DFT results

| Compound | Space group | System | Method | Result | experimental value |
|---|---|---|---|---|---|
| Lu2PtSi | #225 | - | DFT-r2SCAN | volumetric mass density 11.83 g/cm3; signed distance to the hull of all other phases (positive above) 206 meV/atom; cohesive energy 5.66 eV/atom; N(E_F) 0.33 per eV per atom | - |
| Ca7Mg6Si14 | #191 | - | DFT-r2SCAN | volumetric mass density 2.25 g/cm3; signed distance to the hull of all other phases (positive above) 51 meV/atom; cohesive energy 3.69 eV/atom; N(E_F) 0.14 per eV per atom | - |
| Te3O5F2 | #4 | - | r2SCAN+rVV10 | volumetric mass density 5.38 g/cm3; signed distance to the hull of all other phases (positive above) 49 meV/atom; cohesive energy 3.74 eV/atom | - |
| RaBa2Cl6 | #189 | - | r2SCAN+rVV10 | volumetric mass density 4.44 g/cm3; signed distance to the hull of all other phases (positive above) 11 meV/atom; cohesive energy 4.55 eV/atom | - |
| IrI3 | Cmcm | no spin | r2SCAN+rVV10 | volumetric mass density 7.41 g/cm3; cohesive energy 3.09 eV/atom | IrI3 (monoclinic, C2/m): density = 7.4 g/cm³ |
| zinc indium selenide (ZnIn2Se4) | #38 | - | DFT-r2SCAN | volumetric mass density 5.25 g/cm3; signed distance to the hull of all other phases (positive above) 36 meV/atom; cohesive energy 3.06 eV/atom | ZnIn2Se4 (defect chalcopyrite, I-4): density = 5.44 g/cm³ |
| Pt2AlTaO8 | #71 | - | DFT-r2SCAN | volumetric mass density 9.44 g/cm3; signed distance to the hull of all other phases (positive above) 50 meV/atom; cohesive energy 5.67 eV/atom | - |
| CsPd6B2 | P-31m | - | DFT-r2SCAN | volumetric mass density 7.08 g/cm3; signed distance to the hull of all other phases (positive above) 135 meV/atom; cohesive energy 4.29 eV/atom; N(E_F) 0.30 per eV per atom | - |
| Sb2Si2O7 | #164 | - | r2SCAN+rVV10 | volumetric mass density 3.60 g/cm3; signed distance to the hull of all other phases (positive above) 136 meV/atom; cohesive energy 5.39 eV/atom | - |
| NaB6 | #221 | - | DFT-r2SCAN | volumetric mass density 2.04 g/cm3; signed distance to the hull of all other phases (positive above) 37 meV/atom; cohesive energy 5.52 eV/atom; N(E_F) 0.15 per eV per atom | NaB6 (phase not stated): density = 2.12 g/cm³ (300 K, pycnometric) |
| Li5BaCu3 | P6/mmm | - | DFT-r2SCAN | volumetric mass density 2.90 g/cm3; signed distance to the hull of all other phases (positive above) 103 meV/atom; cohesive energy 2.32 eV/atom; N(E_F) 0.39 per eV per atom | - |
| ThRhH6 | #216 | - | DFT-r2SCAN | volumetric mass density 6.65 g/cm3; signed distance to the hull of all other phases (positive above) 11 meV/atom; cohesive energy 3.58 eV/atom; N(E_F) 0.18 per eV per atom | - |
| Ca6Ga7Nb3O24 | #167 | - | DFT-r2SCAN | volumetric mass density 4.75 g/cm3; signed distance to the hull of all other phases (positive above) -30 meV/atom; cohesive energy 5.77 eV/atom | - |
| KInCl3F | P-6c2 | - | DFT-r2SCAN | volumetric mass density 2.52 g/cm3; signed distance to the hull of all other phases (positive above) 40 meV/atom; cohesive energy 3.32 eV/atom | - |
| hafnium oxydifluoride (HfOF2) | #123 | - | DFT-r2SCAN | volumetric mass density 5.69 g/cm3; signed distance to the hull of all other phases (positive above) 163 meV/atom; cohesive energy 6.55 eV/atom | - |
| NaVWO6 | #146 | - | r2SCAN+rVV10 | volumetric mass density 5.54 g/cm3; cohesive energy 5.90 eV/atom | - |
| potassium hexafluoronickelate(IV) (K2NiF6) | #225 | - | r2SCAN+U | volumetric mass density 3.21 g/cm3; signed distance to the hull of all other phases (positive above) -106 meV/atom | - |
| NaLi3PdH4 | P-43m | - | DFT-r2SCAN | volumetric mass density 2.16 g/cm3; signed distance to the hull of all other phases (positive above) 54 meV/atom; cohesive energy 2.51 eV/atom | - |
| CaBr2 | Pnma | - | DFT-r2SCAN | volumetric mass density 3.95 g/cm3; signed distance to the hull of all other phases (positive above) 76 meV/atom; cohesive energy 3.82 eV/atom | CaBr2 (Pnnm): cohesive energy = 3.76 eV per atom (heats of formation); CaBr2 (rhombic, Pnnm): density = 3.38 g/cm³ |
| LiSiAsS | #156 | - | DFT-r2SCAN | volumetric mass density 2.87 g/cm3; signed distance to the hull of all other phases (positive above) 33 meV/atom; cohesive energy 3.79 eV/atom | - |
| In2TeSe2 | #9 | - | r2SCAN+rVV10 | volumetric mass density 5.44 g/cm3; signed distance to the hull of all other phases (positive above) 15 meV/atom; cohesive energy 3.21 eV/atom | - |
| Na2CuAs | Cmcm | - | r2SCAN+rVV10 | volumetric mass density 3.76 g/cm3; signed distance to the hull of all other phases (positive above) -28 meV/atom; cohesive energy 2.81 eV/atom | - |
| TaNiTe5 | Cmcm | - | r2SCAN+rVV10 | volumetric mass density 7.80 g/cm3; signed distance to the hull of all other phases (positive above) -21 meV/atom; cohesive energy 4.01 eV/atom; N(E_F) 0.27 per eV per atom | - |
| scandium oxyiodide (ScOI) | #59 | - | r2SCAN+D4 | volumetric mass density 4.48 g/cm3; signed distance to the hull of all other phases (positive above) 23 meV/atom | - |